Computed values

Task: estimate the DFT-r2SCAN result for FePd₂Pt intermetallic (P4/mmm).
Answer: μ_0M_s 0.92 T and degree of spin polarisation at the Fermi energy -41 %

Task: estimate the DFT-r2SCAN result for La₂GaAl₅ intermetallic (Amm2).
Answer: E_form -0.5 eV atom⁻¹

Q: What does DFT-r2SCAN give for scandium zirconium aluminum nitride (Sc₂ZrAlN) (P4/mmm)?
A: The B_0 is 128 GPa.

Task: estimate the DFT-r2SCAN result for TiAg₃ intermetallic (P4/nmm).
Answer: N_3d(E_F) of Ti in states/(eV·Ti atom) 0.51 and N_4d(E_F) of Ag in states/(eV·Ag atom) 0.034

Task: estimate the DFT-r2SCAN result for TiMoAl₂ intermetallic (P4/mmm).
Answer: plasma frequency 4.76 eV, RMS Fermi velocity 4.82 ×10⁵ m/s, ρλ 12.3 ×10⁻¹⁶ Ω m², lowest Drude plasma frequency 4.30 eV, maximum plasma frequency 5.56 eV and figure of merit ρλ along the optimal transport axis 9.53 ×10⁻¹⁶ Ω m²

Task: estimate the DFT-r2SCAN result for V₅CrGa₂ intermetallic (P4̄m2) (remark: metallic, and in good metals electrons carry most of the heat).
Answer: Pugh's ratio B/G 1.55, longitudinal speed of sound 5.98 km s⁻¹, shear-wave speed c_s 3.53 km s⁻¹, average sound velocity 3.91 km s⁻¹, Debye temperature 484 K and κ_ph,min 1.3 W/m-K

Q: What does DFT-r2SCAN give for SmCuGa₃ intermetallic (I4mm)?
A: The B_0 is 94 GPa.

Task: estimate the r2SCAN + SOC result for InGa2F9 (P321).
Answer: valence-band spin splitting 6 meV, linear-in-k valence-band spin-splitting parameter 0.08 eV Å and spin splitting of the conduction band 0.00 meV